Q: What does WC give for N2 Zn1 Zr1 (I-42d, #122)?
A: The calculated bandgap energy is 1.88 eV.

Task: estimate the DFT-HSE06 result for N1 O3 Y4 (Pm-3m, #221) (remark: without LO-TO splitting).
Answer: highest phonon wavenumber at q = 0 (without LO–TO splitting) 428 1/cm